| Formula | Space group | Theory | Result |
|---|---|---|---|
| Tl6OsF12 | P-1 | r2SCAN | closest Os–F contact distance 1.89 angstrom; closest Tl–F contact distance 2.13 angstrom |
| triclinic SrCuMgP$_{2}$O$_{8}$ | No. 2 | r2SCAN | closest P–O contact distance 1.51 angstrom; closest Cu–O contact distance 1.91 angstrom; closest Mg–O contact distance 2.05 angstrom; closest Sr–O contact distance 2.50 angstrom |
| La4Pt3Cu | Pmm2 | r2SCAN | closest Pt–Cu contact distance 2.83 angstrom; closest La–Pt contact distance 3.00 angstrom |
| tetragonal Ni$_{2}$Cr | No. 139 | r2SCAN | Ni–Ni nearest-neighbor distance 2.46 angstrom; Cr–Cr nearest-neighbor distance 2.50 angstrom |